Calculated properties

Gd2O2(SO4) [C2/c] by r2SCAN => Curie Weiss temperature -20 K; vs measured: Gd2O2(SO4) (phase not stated): Curie-Weiss temperature -5 K (powder, magnetic susceptibility)
La3PtGe2 [Pnma] by r2SCAN => volume 27.5 Å³/atom
CuMg(SO4)2 [P21/c] by r2SCAN => electron density of states mass 14 m_e, effective density of conduction states at 300 K 1.3e+21 per cm³, distance to the next conduction band of its spin 4.24 eV, hole mass 3.5 m_e, hole density of states mass 3.8 m_e, effective density of valence states at 300 K 1.9e+20 per cm³
IrAgZn2 [P4/mmm] by r2SCAN => colour CIELAB (L*) 77, colour CIELAB (a*) -1, colour CIELAB (b*) 3, colour CIELAB (C*) 4
P$_{3}$PrSi [#33] by r2SCAN => mean Bader basin volume (Pr) 20.3 Å³, mean Bader basin volume (Si) 8.2 Å³, mean Bader basin volume (P) 26.5 Å³
RbLiCuF6 [Imma] by r2SCAN => quadrupole coupling size (Li) 0.256 MHz, highest NQR line (Li) 0.128 MHz, field gradient Vzz (Cu) -3.37 ×10²¹ V/m², field gradient's asymmetry (Cu) 0.18, quadrupole coupling size (Cu) 17.9 MHz, highest NQR line (Cu) 9.02 MHz
CsNa$_{2}$NbO$_{4}$ [#121] by r2SCAN => electron density of states mass 0.63 m_e, effective density of conduction states at 300 K 1.3e+19 per cm³, distance to the next conduction band 1.47 eV, hole mass 3.1 m_e, hole density of states mass 10 m_e, effective density of valence states at 300 K 8.2e+20 per cm³
AgCl$_{4}$KTl [#63] by r²SCAN+rVV10 => computed band gap with spin-orbit coupling 0.00 eV
C$_{12}$H$_{24}$MnN$_{10}$O$_{10}$ [#2] by r²SCAN+rVV10 shifted to the HSE06 gap => refractive index at long wavelengths 1.65, electronic permittivity 2.72, refractive index at 589 nm 1.67, birefringence at long wavelengths 0.300, birefringence at 589 nm 0.325, Abbe number 40
AgCsLa$_{2}$S$_{4}$ [#63] by r²SCAN+rVV10 => electron mass (along a) 0.47 m_e, electron mass (along b) 1.2 m_e, electron mass (along c) 3.0 m_e
Ce$_{2}$Rb$_{3}$S$_{6}$U [#12] by r²SCAN+rVV10 shifted to the HSE06 gap => refractive index at long wavelengths 2.33, electronic permittivity 5.44, refractive index at 589 nm 2.03, birefringence at long wavelengths 0.371, birefringence at 589 nm 0.183, onset of direct absorption at 1 per μm 1.22 eV
CuHf$_{6}$Sn$_{2}$ [#189] by r2SCAN => nearest neighbours (Hf–Cu) 2.63 Å, nearest neighbours (Hf–Sn) 2.98 Å